{"compound": "Pt substituting for one Zr atom at a depth of 4.6 Å in Si-terminated ZrSi2(021)", "system": "lattice constants c < a < b, Pt shifts off the site in the relaxed structure", "method": "r2SCAN+rVV10 on rescaled rev-vdW-DF2 geometries", "remark": "the same calculation in rev-vdW-DF2 missed its lab check on pure metals", "substitution energy (Pt taken from solid Pt, Zr returned to solid Zr) [eV]": 2.89}
{"compound": "thermal ALD of Ru on Ru(10-11) from RuCp2, then N2H4", "system": "doses: 10 Pa for 2 s then 100 Pa for 10 s, with 5 s purges", "method": "a mean-field microkinetic model on rev-vdW-DF2 (worse than guessing on published processes)", "remark": "this model missed its lab check; the model has no sink for the precursor's carbon, so any that stays limits growth; rests on which adsorbates are assumed to crowd each other; the precursor may go on decomposing, so the real window may end far lower; the film may be impure", "lowest temperature of the ALD window (scanned from 50 to 400 °C) [°C]": 375}
{"compound": "gaseous Si(CF3)Cl2", "system": "name: dichloro(trifluoromethyl)silicon", "method": "binary-encounter-Bethe (BEB) theory on Hartree-Fock orbitals with an ωB97M-V threshold", "remark": "this method missed its lab check", "peak total electron-impact ionization cross section [Å²]": 12.1}
{"compound": "F/Si(100)-(2×1) (1 ML, one F per dimer atom)", "system": "C atom (bonded to 3 H and Al; C-Al 1.97 Å; one of 2 alike) of intact adsorbed AlMe3, areal coverage of 0.85 per square nanometer", "method": "PBEsol ΔSCF on r2SCAN+rVV10 geometries", "remark": "its lab check passed, but had no case like this; at best metastable, as a reacted form is lower", "core-level C 1s binding energy (from the vacuum level of the adsorbate-free surface, calibrated to one measured line) [eV]": 288.25}
{"compound": "monoclinic HfO2", "space_group": "P21/c", "system": "magnesium–titanium defect pair (MgHf–TiHf), total magnetic moment 1 μB for q = -1 and 0 μB for q = -2", "method": "HSE06", "remark": "one charge is never the lowest (negative U); the host also self-traps holes; from an extrapolated curve; such barriers missed their lab check, and real ones can be far lower", "classical capture barrier from the configuration-coordinate curves (hole capture at charge -2) [eV]": 0.00, "Marcus capture barrier (hole capture at charge -2) [eV]": 0.01}
{"compound": "GaP", "system": "tin atom occupying a phosphorus lattice site (SnP), charge +1, spin 1, about C3v symmetry, nucleus: P with 4 Ga at 2.35 to 2.36 Å, 7.72 Å from the atom with the most spin, mean of 6 alike", "method": "PBEsol on HSE06 geometries", "remark": "the ground state is unsure", "net spin on the atom (in its Voronoi cell) [electrons]": 0.024}
{"compound": "Ti2AlC", "space_group": "P63/mmc", "system": "potassium diffusing by the vacancy mechanism, on the Al sublattice, in a pair with one Al vacancy", "method": "PBEsol on r2SCAN geometries", "remark": "the same calculation in r2SCAN missed its lab check; a structure wasn't relaxed in its final electronic state", "activation energy of diffusion at a fixed vacancy concentration [eV]": 0.51}
{"compound": "reaction Ru(C6H6)(chd)* → Ru(chd)* + C6H6* on Al-terminated RuAl(100) precovered with 14.9 Al per nm²", "system": "1.61 nm² cell, chd: 1,3-cyclohexadiene", "method": "harmonic transition-state theory on RPBE//rev-vdW-DF2", "remark": "the barrier may be too high, as the path starts above the reactants' lowest state; the layer is metastable; DFT didn't follow the whole path; may be too fast, as any rise to the separated fragments isn't counted", "log10 of the reaction probability per collision from the gas (300 °C)": -22.2}
{"compound": "bare Au(111) substrate", "system": "ordered monolayer of the carboxylic acid C7H6O2 (R-COOH → RCOO* + ½ H2, R = phenyl), 4.58 molecules/nm², 2 per cell", "method": "rev-vdW-DF2", "remark": "this kind of calculation missed its lab check; without the herringbone reconstruction", "monolayer thickness (from the uncoated surface's top atom to the molecules', not counting H) [Å]": 7.0}
{"compound": "hydrolysis of the Al–N bond in the AlN cluster model Al(OH)2(H2O)-NH2 by H2O in aqueous solution", "system": "extra explicit H2O: 3, medium: pure water, reaction: hydrolysis", "method": "PBE0-D3(BJ)/SMD//B3LYP-D4", "remark": "this method missed its lab check; includes the metal's uptake of water; the metal may hold too few waters", "Gibbs energy of the reactant complex relative to the separated reactants (25 °C) [kJ/mol]": 7.5, "Gibbs energy of the transition state relative to the separated reactants (Al-N breaks, 25 °C) [kJ/mol]": 31.9, "Gibbs energy of the product complex relative to the separated reactants (25 °C) [kJ/mol]": -14.2}
{"compound": "amorphous phase of In-Ga-Zn-O with 1:2:1 cation stoichiometry", "system": "O atom (bonded to 3 Ga; 3.26 Å from the defect) at interstitial H (charge -1; as a hydroxyl; nearest metals Ga at 2.4 Å, Ga at 2.5 Å, In at 3.1 Å, Ga at 3.3 Å and Ga at 3.3 Å)", "method": "LAK on r2SCAN geometries", "remark": "such values missed their lab check; a learned potential made the glass; metals trap two of the electrons, and in HSE06 such forms are almost never as stable as charge +1; includes a lasting rearrangement of the glass", "quadrupole coupling C_Q of ¹⁷O [MHz]": 5.49}
{"compound": "zinc blende BN", "system": "oxygen–vacancy defect pair (ON–VB), charge +1, spin 3/2, about C3v symmetry, nucleus: N with 4 B at 1.57 Å, 2.41 Å from the atom with the most spin, mean of 3 alike", "method": "HSE06", "remark": "a state with opposed spins is lower; not HSE06's ground state", "isotropic ¹⁴N hyperfine coupling a [MHz]": 2.82, "axial ¹⁴N hyperfine coupling b (A∥ = a + 2b) [MHz]": 1.24, "quadrupole coupling eQVzz/h of ¹⁴N [MHz]": 0.42, "field-gradient asymmetry η": 0.09, "net spin on the atom (in its Voronoi cell) [electrons]": 0.057, "net s spin on the atom (in its PAW sphere) [electrons]": 0.004}
{"compound": "cubic Y2O3", "space_group": "Ia-3", "system": "nitrogen–nitrogen defect pair (NO–NO), charge +3, C1 symmetry, atom: the other of the defect's two N, with 1 N and 3 Y as neighbours", "method": "r²SCAN", "single-atom (Einstein) wavenumber (stiffest axis, with all other atoms held) [cm-1]": 1338, "single-atom (Einstein) wavenumber (middle axis, with all other atoms held) [cm-1]": 362, "single-atom (Einstein) wavenumber (softest axis, with all other atoms held) [cm-1]": 168}
{"compound": "amorphous phase of In-Ga-Zn-O with 1:3:6 cation stoichiometry", "system": "O atom (bonded to 1 Ga and 2 Zn at 1.83 to 1.96 Å), quenched sample no. 6, free of defects", "method": "r2SCAN with semicore states", "remark": "such values missed their lab check; a learned potential made the glass", "quadrupole coupling C_Q of ¹⁷O [MHz]": 3.38}
{"compound": "NH-terminated TiN(111) (1 ML of NH on the sites of the next N layer)", "system": "surface N atom (bonded to 3 Ti, and to Ga of the adsorbate; level with the adsorbate-free surface's top heavy atom) beside the adsorbed product of the step N-H* + GaMe3 → N-GaMe2* + CH4, areal coverage of 1.08 per square nanometer", "method": "r2SCAN ΔSCF on r2SCAN+rVV10 geometries", "remark": "its lab check passed, but had no case like this; an idealized termination; the product may have lower forms", "core-level N 1s binding energy (from the Fermi level, calibrated to one measured line) [eV]": 396.08, "core-level N 1s binding-energy shift (relative to the substrate's own line) [eV]": -1.14, "initial-state part of the N 1s shift (relative to the substrate's own line) [eV]": -1.17, "final-state (screening) part of the N 1s shift (relative to the substrate's own line) [eV]": 0.03}
{"compound": "initially bare 4H-SiC(11-20) after adsorption of 0.9 HBr per nm²", "system": "removal of one surface atom as SiBr(g), cell area 1.07 nm²", "method": "HSE06//r2SCAN+rVV10", "remark": "not checked against measurements; an upper bound", "removal energy (at the easiest site found, with any ligands taken from the surface) [eV]": 8.53}
{"compound": "amorphous-phase TiSi2O6", "system": "one Kr atom, at one cell's bottleneck, in a ring of 1 Ti, 7 Si and 8 O atoms, centred 1.77 Å from the nearest atom of the undisturbed glass, closest contact Kr to O 2.76 Å", "method": "r2SCAN+rVV10", "remark": "not checked against measurements; a learned potential made the glass", "barrier to permeation (highest point of the easiest path through the glass, relative to the free gas) [eV]": 1.76, "barrier to diffusion (highest point of the easiest path through the glass, relative to the lowest site) [eV]": 2.09, "zero-point correction to the barrier to permeation [eV]": 0.02}
{"compound": "the reaction Ni(CH2CHCH2)2* → Ni(CH2CHCH2)(CH2CHCH)* + H* on Ni-terminated δ-Ni2Si(100) (axes b < a < c) precovered with 2.9 N(CH3)2 per nm²", "system": "1.05 nm² cell", "method": "r2SCAN+rVV10//rev-vdW-DF2", "remark": "the same calculation in rev-vdW-DF2 missed its lab check on clean surfaces' barriers; the layer rearranges into a higher form than its reference, and a lower one may exist", "energy of the transition state relative to the gas-phase reactant [eV]": -1.15}
{"compound": "SiO2(101) (α-cristobalite, single SiOH: 4.9 nm⁻²)", "system": "V atom (in Cl2H2O2V; bonded to 2 O and 2 Cl, and to O of the surface) of the adsorbed product of the step O-VOCl2* + H2O → O-VCl2(OH)2* (earlier: VOCl3 binds at O-H and loses Cl as HCl), areal coverage of 0.61 per square nanometer", "method": "PBEsol ΔSCF on r2SCAN+rVV10 geometries", "remark": "its lab check passed, but had no case like this; its calibration, in a metal, may not carry over; the product may have lower forms; less sure, as electrons probably drifted into a level that the hole pulls down; less sure for a transition metal in a compound", "core-level V 2p3/2 binding energy (from the vacuum level of the adsorbate-free surface, calibrated to one measured line) [eV]": 523.36}
{"compound": "cubic diamond (C)", "system": "substitutional iron (FeC), charge -1, spin 1/2, about C3v symmetry, nucleus: C with 4 C at 1.49 to 1.55 Å, 2.64 Å from the atom with the most spin, mean of 3 alike", "method": "HSE06", "principal ¹³C hyperfine value (smallest in size) [MHz]": 14.8, "principal ¹³C hyperfine value (middle in size) [MHz]": 15.3, "principal ¹³C hyperfine value (largest in size) [MHz]": 20.7, "core-polarization part of the isotropic ¹³C hyperfine coupling [MHz]": -1.11}
{"compound": "Br_Se-substituted γ-InSe (R3m) at an Br fraction of 3.12% on the Se site, 5.3×10²⁰ cm⁻³", "system": "bulk layered crystal, periodic array of neutral dopants, site beside 3 In (in its layer's upper half, along z), at the undoped r2SCAN+rVV10 lattice, site symmetry 3m", "method": "r2SCAN on r2SCAN+rVV10 geometries", "remark": "the same calculation in HSE06 missed its lab check; another form is close in energy, and other methods may prefer it", "change from spin-orbit coupling in the optical effective mass (undoped host with as many electrons in rigid bands) [%]": 1}
{"compound": "transition state of the gas-phase ligand exchange TaCp(CO)4 + AlH3 → TaH(CO)4 + AlH2Cp", "system": "elementary reaction 1 of 2 in the spin-singlet route", "method": "ωB97X-D3(BJ)", "Ta-C distance (bond that the reaction breaks) [Å]": 2.49, "Ta-C Mayer bond order (bond that the reaction breaks)": 1.26, "Al-H distance (bond that the reaction breaks) [Å]": 1.63, "Al-H Mayer bond order (bond that the reaction breaks)": 0.69, "Ta-H distance (bond that the reaction forms) [Å]": 2.19, "Ta-H Mayer bond order (bond that the reaction forms)": 0.18}
{"compound": "In-doped layered hexagonal GaN (16.7% of cation sites, layers held flat)", "system": "epitaxially strained to the (0001) plane of the wurtzite phase at 0% biaxial strain, single Ga40In8N48 SQS", "method": "PBEsol", "remark": "not checked against measurements", "energy relative to the wurtzite film [meV per formula unit]": 527.0}
{"compound": "an O vacancy near the interface of amorphous SiO2 on monolayer MoS2", "system": "7.5 Å into the amorphous SiO2 from interface 1, at a site bonded to 2 Si", "method": "HSE06+D3(BJ)", "remark": "one site in one model; one charge is only metastable; this method missed its lab check; includes rebonding", "mass-weighted displacement ΔQ between the charge states (+1/0) [amu^½ Å]": 14.4}
{"compound": "(0001) face of beta-Si3N4 carrying 6.0 NH2 sites and 6.0 NH sites per nm²", "system": "band of the bend of CH bonded to two C (the 9th highest in wavenumber of 9 such; one mode per cell) at the reacting site after the step N-H* + SiPh(OMe)3 → N-SiPh(OMe)2* + MeOH, simulation cell of 1.5 nm²", "method": "r2SCAN+rVV10", "remark": "not checked against measurements; the product may have lower forms", "infrared intensity (per cell, field normal to the surface) [km/mol]": 24}
{"compound": "ordered In0.25Al0.75P", "space_group": "P-43m", "system": "lead atom occupying an indium lattice site (PbIn), ordered phase of the alloy", "method": "r²SCAN", "Bader charge of the Pb atom (defect charge +1) [e]": 0.74}
{"compound": "non-crystalline Ga-Zn oxide of metal composition Ga:Zn = 1:2", "system": "Zn atom (bonded to 5 O; 3.80 Å from the defect) at interstitial H (charge -1; as H on metal; nearest metals Zn at 1.6 Å, Zn at 2.0 Å, Zn at 2.4 Å, Ga at 2.5 Å and Ga at 2.9 Å)", "method": "r²SCAN", "remark": "not checked against measurements; a learned potential made the glass; usually not the lowest form at this charge; includes a lasting rearrangement of the glass; without the cell's charged background, about 0.2 eV higher per unit of positive charge; with the core hole its sign may differ", "initial-state Zn 1s binding-energy shift (relative to its element's mean in the defect-free film) [eV]": -0.40, "initial-state Zn 1s binding-energy shift (relative to the same atom without the defect) [eV]": -0.23}
{"compound": "isolated Co adatom on Mo(110) whose top layer contains Pb at a fraction of 1/4", "method": "PBEsol", "remark": "not checked against measurements; the adatom is metastable, as it's lower once it enters or rearranges the surface; the added element's arrangement is assumed", "hopping diffusion barrier in the easiest direction [eV]": 1.175, "barrier for exchange with a surface atom [eV]": 1.091}
{"compound": "monolayer of MoS2", "system": "one impact of a neutral 25 eV Kr atom, incident along the normal, on a line that passes 1.44 Å from S at the top and 1.89 Å from S at the top, slab at 0 K, depths below the host's highest atom, negative above it", "method": "r2SCAN molecular dynamics", "remark": "one trajectory, not a mean", "gain in potential energy (at 95 fs) [eV]": 20.20, "gain in potential energy (at 167.2 fs) [eV]": 14.62, "gain in potential energy (at 186 fs) [eV]": 11.69, "gain in potential energy (at 201.9 fs) [eV]": 8.69, "gain in potential energy (at 231.7 fs) [eV]": 6.82, "gain in potential energy (at 272.4 fs) [eV]": 7.30}
{"compound": "alpha-Al2O3", "space_group": "R-3c", "system": "Y on Al's site next to a vacancy of O, charge 0, atom: Y with 9 O at 2.08 to 3.04 Å, part of the defect", "method": "r2SCAN ΔSCF", "remark": "such values missed their lab check, which had only other elements", "core-level Y 3d binding-energy shift (relative to Y on Al's site at charge 0) [eV]": -0.22, "initial-state part of the Y 3d shift (relative to Y on Al's site at charge 0) [eV]": 0.24, "final-state (screening) part of the Y 3d shift (relative to Y on Al's site at charge 0) [eV]": -0.46}
{"compound": "GaAs", "system": "nitrogen–vacancy defect pair (NAs–VGa), charge -3, C3v symmetry, local vibrational mode: the 2nd highest of 2", "method": "r²SCAN", "harmonic wavenumber [cm-1]": 307, "harmonic wavenumber (64-site cell, one k-point) [cm-1]": 307, "harmonic wavenumber (¹⁵N in place of ¹⁴N at the defect's N) [cm-1]": 303}
{"compound": "amorphous phase of In-Ga-Zn-O with 2:1:3 cation stoichiometry", "system": "Zn atom (bonded to 4 O; 3.91 Å from the defect) at interstitial H (charge -1; as H on metal; nearest metals Zn at 1.6 Å, In at 1.9 Å, Zn at 2.4 Å, Zn at 2.5 Å and Ga at 2.9 Å)", "method": "r²SCAN", "remark": "such values missed their lab check; a learned potential made the glass; usually not the lowest form at this charge", "quadrupole coupling C_Q of ⁶⁷Zn [MHz]": -13.3, "field-gradient asymmetry η": 0.59}